Simulation summary

GGA-PBEsol gives gallia (R-3c) (corundum structure, (0001)[2-1-10] shear, all other stress components relaxed) (remark: not checked against measurements) a γ_eng at τ_peak of 15.8 %.
r²SCAN predicts that a Ga atom (bonded to 4 O; 2.70 Å from the defect) at interstitial H (charge +1; as a hydroxyl; nearest metals In at 2.3 Å, Ga at 2.4 Å, Ga at 2.7 Å, In at 3.0 Å and In at 3.2 Å) in indium gallium oxide (amorphous, 2 In per 1 Ga) (remark: such values missed their lab check; a learned potential made the glass) has a ⁷¹Ga QCC (C_Q) of -19.3 MHz and an electric field gradient asymmetry parameter of 0.46.